Computed values

Compound & Space group & Method & Smallest cell that fits Ni(001) within 2% [Å²] & Strain at the best simple match to Ni(001) [%] \\
\hline
BaMn2O3 & Immm & r2SCAN & 42 & 10.9 \\